Computed values

MgCd4Hg3Se8 in P3m1; GGA-PBEsol; volume: 28.2 Å^3/atom
tetragonal Co₂Ni₂GeSi in P4mm; optB88-vdW; total magnetic moment per atom: 0.12 Bohr magnetons per atom
tetragonal Fe₂CuAl₃ in P4/mmm; PET-OMat-S (machine-learned potential) (remark: without LO-TO splitting); highest-frequency Γ mode without LO–TO splitting: 362 1/cm
trigonal Ca₂LaS₃ in P3̄m1; PET-OMat-S (machine-learned potential); formation energy from the elements: -2.13 eV atom⁻¹
trigonal Mg₂SeBr₂ in P3̄m1; rev-vdW-DF2; electron effective mass m*: 0.41 m_0
tetragonal LiZnSbO₄ in I4̄; AM05; electron effective mass m*: 0.42 m_0
TeO2 in Fdd2; TASK; calculated bandgap energy: 4.33 eV [measured: TeO2 (α, P41212): optical gap 3.75 eV]
monoclinic AgSbS in C2/m, at 6 GPa; GGA-PBEsol; volume: 20.4 Å^3/atom
tetragonal BaPdPbSi₂ in I4mm, on the lattice of BaPdGeSi2; OFR2; N(E) within ~0.2 eV of E_F: 0.330 states/eV per atom
rhombohedral Cs₂RbInF₆ in R3̄; r²SCAN; volume: 21.1 Å^3/atom
rhombohedral Sc₄PdNi₂Cu in R3̄m, +1% biaxial strain in the (10-10) plane; HSE; volume: 16.9 Å^3/atom
orthorhombic TaW₃Mo₄ in Pmmm, +1.5% biaxial strain in the (100) plane; HSE; lowest q = 0 optical phonon frequency ν_opt (minus sign if imaginary): 101.4 1/cm
monoclinic Zn₂Y₂Cu₂As₃P in Cm; PET-MAD-S 1.6 (machine-learned potential); volume: 19.0 Å^3/atom
cubic Ti₃NbN in Pm3̄m; vdW-DF3-opt2; N(E) within ~0.4 eV of E_F: 0.690 states/eV per atom
monoclinic Ba₂N₂H in C2/c, +1% biaxial strain in the (001) plane; SevenNet-0 (machine-learned potential); energy relative to the unstrained structure: 0.580 meV/atom; mean in-plane stress (negative in compression): 0.390 GPa
triclinic B₆AsP₃Sb₂ in P1; GGA-PBEsol; formation energy from the elements: -0.04 eV atom⁻¹
orthorhombic TiFe in Cmmm; GGA-PBEsol; N(E) within ~0.2 eV of E_F: 0.561 states/eV per atom; spin polarization near the Fermi level: 12.65 %; largest local magnetic moment (spin contribution): 1.024 μB
diamond (carbon), +2.4% biaxial strain in the (110) plane, other dimensions held; HSE; calculated E_g (direct): 6.362 eV [measured: unstrained C (diamond, Fd-3m): smallest direct gap 7.2 eV (298 K)]
rhombohedral Ga₃AlBP₅ in R3m; GGA-PBEsol; calculated bandgap energy: 0.75 eV
rhombohedral LaInS₂ in R3m; SCAN0; calculated E_g (direct): 3.680 eV
Sn2AuI7 in P-1; LAK (remark: doubtful: it includes the strain energy of another functional's geometry); formation energy from the elements: -0.54 eV atom⁻¹
cubic Mn₂CoAl in F4̄3m; HSE (remark: doubtful: the run may have ended in a false, metastable or unconverged electronic or spin state); volume: 13.2 Å^3/atom
La3LuO6 in P3m1; r2SCAN+SOC; calculated bandgap energy: 4.19 eV
monoclinic NaO₂Cl in C2/c, -0.5% uniaxial strain along [001]; DFT-LDA; calculated bandgap energy: 2.16 eV
hexagonal CaHOBr in P6₃mc; DD-PBE0; calculated bandgap energy: 7.09 eV
HgBiOTe in C2; MACE-MPA-0 (machine-learned potential); formation energy from the elements: -0.62 eV atom⁻¹
monoclinic SrSn₂Te₃ in C2/m; r²SCAN; a: 7.951 Å; b-axis length: 13.86 Å; c lattice constant: 4.595 Å; ρ: 5.687 g/cm³; avg. NN distance r_NN: 3.213 Å; mean Te–neighbor distance (6 nearest neighbors): 3.255 Å
SrInSn in P63mc; HSE; calculated bandgap energy: 0.00 eV
trigonal TaCo₂P₂ in P3̄m1; HSE; elastic tensor component C33: 379.2 GPa; elastic tensor component C44: 132.1 GPa; isotropic Poisson ratio (VRH): 0.297; speed of sound (longitudinal, polycrystalline): 6.443 km/s; transverse sound velocity v_t of the polycrystalline aggregate: 3.460 km/s; Debye characteristic temperature from elastic data: 492.6 K
tetragonal Fr₂SnCl₄ in I4/mmm; GGA-PBEsol; mean high-frequency relative permittivity: 4.127; mean long-wavelength refractive index: 2.031
tetragonal barium peroxide in I4/mmm, -0.75% uniaxial strain along [110]; SCAN0; calculated bandgap energy: 4.83 eV
tetragonal MgAg₂SnSe₄ in I4̄2m; TASK; calculated bandgap energy: 1.08 eV